Crystal; Symmetry; Case; Method; Remark; Result
a-InGaZnO4 cooled at a rate of 270 × 10¹² K/s; -; Zn atom (bonded to 4 O at 1.88 to 2.11 Å), pristine structure from quench run 7; r²SCAN; "such values missed their lab check; a learned potential made the glass"; "C_Q (e²qQ/h) of ⁶⁷Zn 24.4 MHz; electric field gradient asymmetry parameter 0.68"
quartz (SiO2); P3_221, #154; substitutional carbon on the silicon site, charge 0, C2 symmetry, local vibrational mode: the 2nd highest of 6, in a phonon gap; r²SCAN; -; angle between the c axis and the displacement of the defect C atom 89 deg
monoclinic HfO2; P2_1/c, #14; substitutional tellurium on the oxygen site, at the O site with 4 Hf neighbors (average distance 2.20 Å), spin moment 0 μB in the +6 charge state and 1 μB in the +5 charge state; HSE; "it has rearranged away from the named sites; one charge is never the lowest (negative U); an unsure charge correction; the host also self-traps holes; such energies were too low in their lab check"; vertical photoionization energy for hole emission from charge state +6 3.48 eV
the reaction CH3C(CH3)C(CH3)CH3* → CH3C(CH2)C(CH3)CH3* + H* on Ru(10-15); -; -; RPBE//rev-vdW-DF2; -; "barrier height from the adsorbed reactant to the transition state 0.18 eV; transition-state energy referenced to the vapour-phase reactant -0.18 eV"